1. T-phase (P4mm) PbTiO3 (001) layer between two grounded Pt (001) contacts, film of 17 cation planes ending in PbO, fcc Pt taking the film's in-plane lattice, abrupt single-domain model, one complete Ba layer replacing the outermost cations at the top interface, top interface at the tail of P: RPBE on r2SCAN+rVV10 geometries (remark: not checked against measurements) out-of-plane electric field in the film (negative if it opposes the polarization) -1.7 MV/cm
2. Si2N2O (Cmc21), B on Si's site next to P on Si's site, charge -1, spin 1/2, about C1 symmetry, nucleus: N with 3 Si at 1.71 to 1.75 Å, 3.03 Å from the atom with the most spin: HSE06 (remark: this charge is never the stable one) principal ¹⁴N hyperfine value (smallest in size) 15.7 MHz, principal ¹⁴N hyperfine value (middle in size) 15.8 MHz, principal ¹⁴N hyperfine value (largest in size) 20.2 MHz, core-polarization part of the isotropic ¹⁴N hyperfine coupling -0.97 MHz
3. association complex formed by TiH2I2 and BH3 in the gas phase before they exchange ligands to yield TiH3I and BH2I, singlet spin state: PBE0-D3(BJ)//ωB97X-D3(BJ) (remark: not checked against measurements) enthalpy at 298 K relative to the separated reactants -250.3 kJ/mol
4. O vacancy near the SiO2/polar-Al0.25Ga0.75N interfaces, 5.9 Å into the amorphous SiO2 from interface 1, the metal face, (0001), of Al0.25Ga0.75N against SiO2, total charge 0, reaction: among the atoms of Si-Si + H2, a step that breaks H-H and forms Si-H and Si-H: RPBE (remark: one path at one site in one model; a more direct path may be much lower; may include a change elsewhere in the stack; the reactants have a lower arrangement; not checked against measurements) forward barrier 1.63 eV
5. diamond cubic Si (Fd-3m), Au on Si's site next to interstitial Cr, charge +1, spin 1, about C3v symmetry, nucleus: Si with 3 Si at 2.33 Å and 1 Au at 2.36 Å, 4.95 Å from the atom with the most spin: HSE06 (remark: may be spin-contaminated) net spin on the atom (in its Voronoi cell) -0.202 electrons, net s spin on the atom (in its PAW sphere) -0.004 electrons, net p spin on the atom (in its PAW sphere) -0.076 electrons, net d spin on the atom (in its PAW sphere) -0.006 electrons
6. the gas-phase ion-pair formation e⁻ + CoH(cod) → CoH⁻ + cod⁺ + e⁻, cod: 1,5-cyclooctadiene: r2SCAN-D4//ωB97X-D3(BJ) (remark: not checked against measurements; a ground state's spin is unsure) thermochemical threshold energy at 0 K 9.56 eV
7. Ge(111), with one F on each top Ge atom, etch step (*Ge)GeF3 + H2O(g) → *GeH + GeF3(OH)(g) (H2O breaking the last Ge-Ge back bond; once the site has reacted with 2 F2), 1.25 nm² cell: RPBE//r2SCAN+rVV10 (remark: not checked against measurements; an adsorbed atom starts beneath the surface; may include the relief of strain in an etched pit; other bonds change too) reaction energy (from the separated reactants to the separated products) -0.62 eV, reaction energy (from the separated reactants to the adsorbed products, before desorption) -0.36 eV, desorption energy of the gaseous product -0.25 eV
8. bare CoSi2(111), ending in a Si-Co-Si trilayer, C atom (in C4CoO4; bonded to O and Co, and to Co of the surface) of reacted Co2(CO)8 (split into 2 × C4CoO4 (on Co and Si)), coverage 0.91 per nm²: RPBE ΔSCF on r2SCAN+rVV10 geometries (remark: not checked against measurements; other products may be lower) core-level C 1s binding-energy shift (relative to C bonded to O and Co in gaseous Co2(CO)8, a mean over 6 such atoms, after adding the adsorbate-free surface's work function) -2.71 eV
9. reaction Ni(CH2CHCH2)(Cp)* → Ni(CH2CHCH)(Cp)* + H* on Al-terminated NiAl(100): RPBE//rev-vdW-DF2 (remark: this method puts whole depositions too far uphill) reaction energy (each species adsorbed separately) -0.36 eV
10. H_i defect in amorphous In-Hf oxide, cation ratio In:Hf = 5:1, N = 155 atoms, sample 3, E_F − E_CBM = 0, with respect to ½H2: r2SCAN (remark: a learned potential made the glass; the activation energy is too high, to judge by measurements on In-Ga-Zn oxides) lowest formation energy plus long-range migration barrier (charge +1) 0.21 eV
11. interstitial H near the interface of Si2N2O on Si(001), 8.4 Å into the Si from interface 1, bonded to 2 Si at charge +1, bonded to 1 Si at charge -1: TASK (remark: one site in one model; the same calculation in HSE06 missed its lab check) effective correlation energy U (charge 0) -0.19 eV
12. a-HfO2 functionalized with OH at 6.7 groups/nm², surface Hf atom (bonded to 6 O, and to O of the adsorbate; 1.5 Å below the adsorbate-free surface's top heavy atom) beside intact adsorbed HCHO, surface coverage 0.84 nm⁻²: r2SCAN on r2SCAN+rVV10 geometries (remark: one small patch, and a learned potential made the glass; at best metastable, as a reacted form is lower; a bond of the surface opens) Bader charge of Hf (ground state) 2.65 e, Bader charge of Hf (with the core hole, counting its charge) 2.79 e